Relaxed structures from a DFT study of F on C's site next to Ge on Si's site in SiC (P63mc); 4H polytype, on the C site with 4 Si at 1.89 Å and the Si site with 4 C at 1.89 to 1.90 Å

They can include metastable forms, forms that only their symmetry keeps from distorting, and reference structures, such as a clean host or a free molecule. Many lattices were held, and may come from another functional. Learned potentials proposed many of the starting structures, and made any amorphous part.

A supercell with the defect (79 C, 1 F, 1 Ge and 79 Si atoms, charge +1), relaxed in r2SCAN:
160
Lattice="-6.1558 10.6622 0 7.6948 -2.6655 -10.0772 -12.3116 -5.3311 0" pbc="T T T"
Si -7.688 -2.666 -10.052
Si 1.539 -2.669 -10.062
Si -10.763 2.66 -10.076
Si 0.007 5.33 -10.072
Si -6.128 -5.344 -10.038
Si 4.643 -2.677 -10.05
Si 3.092 -0.01 -10.044
C -6.144 -5.338 -8.161
C -3.08 -5.328 -8.19
C -7.694 -2.66 -8.168
C -4.619 -2.664 -8.188
C -1.544 -2.657 -8.192
C 1.536 -2.664 -8.181
C 4.624 -2.668 -8.172
C -9.232 -0.004 -8.189
C -6.16 -0.012 -8.211
C -3.083 0.005 -8.187
C 0.003 0.003 -8.195
C 3.068 0 -8.169
C -10.774 2.664 -8.188
C -7.711 2.67 -8.212
C -4.626 2.672 -8.193
C -1.541 2.665 -8.187
C 1.541 2.659 -8.195
C -6.167 5.346 -8.211
C -3.069 5.34 -8.207
C 0.002 5.328 -8.186
Si -3.081 -3.551 -7.56
Si -0.008 -3.543 -7.565
Si -4.622 -0.889 -7.562
Si -1.542 -0.883 -7.561
Si -9.243 1.774 -7.567
Si -6.192 1.761 -7.623
Si -3.079 1.778 -7.577
Si 0.002 1.775 -7.561
Si -7.7 4.447 -7.576
Si -1.539 4.444 -7.56
Si 1.541 4.44 -7.558
Si -4.622 4.481 -7.617
Si -3.077 7.11 -7.556
Si -4.612 -6.224 -7.547
Si -6.154 -3.554 -7.548
Si -7.694 -0.887 -7.55
Si 1.536 -0.89 -7.548
Si 4.619 -0.89 -7.546
Si 3.08 1.778 -7.547
Si 0.003 7.104 -7.549
C -7.697 -6.225 -5.656
C -9.23 -3.551 -5.656
C -6.155 -3.551 -5.656
C -3.082 -3.546 -5.664
C -10.771 -0.892 -5.664
C -7.686 -0.874 -5.65
C -4.618 -0.879 -5.663
C -1.544 -0.872 -5.665
C 1.539 -0.891 -5.658
C -12.318 1.77 -5.659
C -9.252 1.776 -5.672
C -6.208 1.769 -5.742
C 0.001 1.772 -5.671
C -10.775 4.441 -5.656
C -1.544 4.437 -5.664
C -7.706 4.451 -5.675
C -4.635 4.49 -5.732
C -6.167 7.124 -5.671
C -3.084 7.099 -5.662
C -3.109 1.799 -5.638
Si -4.691 2.707 -5.369
Si -7.734 2.675 -5.07
Si -6.181 5.358 -5.067
Si -9.23 -5.33 -5.036
Si -6.159 -5.331 -5.037
Si -10.768 -2.666 -5.037
Si -7.689 -2.656 -5.035
Si -4.619 -2.659 -5.038
Si -1.547 -2.653 -5.043
Si -9.234 0.003 -5.038
Si -6.144 0.019 -5.041
Si -3.084 0.001 -5.032
Si 0.007 -0.002 -5.037
Si -10.787 2.664 -5.04
Si -1.524 2.667 -5.036
Si -9.245 5.34 -5.04
Si -3.083 5.32 -5.046
Si 0 5.325 -5.037
Si -4.617 7.994 -5.039
Si -1.545 7.988 -5.037
F -5.249 2.967 -3.687
C -10.745 -2.668 -3.15
C 0.037 -0.026 -3.152
C -13.866 2.638 -3.15
C -1.435 2.601 -3.169
C -10.802 2.661 -3.152
C -7.769 2.679 -3.163
C -12.317 5.329 -3.15
C -3.12 5.28 -3.166
C -6.191 5.375 -3.163
C -7.692 8.007 -3.154
C -4.612 7.978 -3.151
C -9.219 -5.331 -3.15
C -7.671 -2.637 -3.148
C -4.612 -2.65 -3.149
C -12.313 -0.017 -3.15
C -9.223 0.01 -3.15
C -3.027 -0.018 -3.148
C -6.091 0.095 -3.142
C -9.25 5.342 -3.15
Si -10.753 -4.446 -2.522
Si -7.686 -4.431 -2.523
Si -12.279 -1.79 -2.513
Si -9.219 -1.769 -2.523
Si -3.065 -1.784 -2.514
Si -6.13 -1.736 -2.52
Si -13.87 0.845 -2.523
Si -10.778 0.886 -2.518
Si -7.687 0.906 -2.513
Si -1.477 0.854 -2.516
Si -15.389 3.545 -2.523
Si -12.334 3.545 -2.522
Si -9.296 3.564 -2.518
Si -6.392 3.686 -2.503
Si -10.787 6.229 -2.521
Si -4.617 6.206 -2.516
Si -7.726 6.253 -2.516
Si -6.139 8.871 -2.518
Si -4.477 0.876 -2.416
Ge -3.074 3.368 -2.442
C -6.144 3.543 -0.666
C -10.77 -4.442 -0.63
C -12.304 -1.782 -0.62
C -9.233 -1.771 -0.63
C -6.149 -1.766 -0.629
C -13.854 0.873 -0.631
C -10.775 0.89 -0.623
C -7.689 0.89 -0.623
C -4.598 0.873 -0.563
C -1.526 0.883 -0.619
C -15.389 3.55 -0.631
C -12.317 3.552 -0.627
C -9.24 3.555 -0.625
C -13.85 6.225 -0.63
C -10.773 6.223 -0.627
C -7.695 6.218 -0.623
C -4.61 6.209 -0.624
C -9.222 8.884 -0.624
C -6.149 8.877 -0.623
C -3.053 3.543 -0.498
Si -10.767 -2.667 -0.002
Si -7.697 -2.656 -0.019
Si -12.313 -0.006 -0.001
Si -9.237 0.002 -0.003
Si -16.923 2.66 -0.001
Si -13.855 2.652 -0.018
Si -10.781 2.665 -0.002
Si -7.704 2.656 -0.002
Si -15.393 5.332 -0.019
Si -12.315 5.333 -0.015
Si -9.238 5.333 -0.001
Si -6.148 5.34 -0.001
Si -10.765 8.003 -0.011
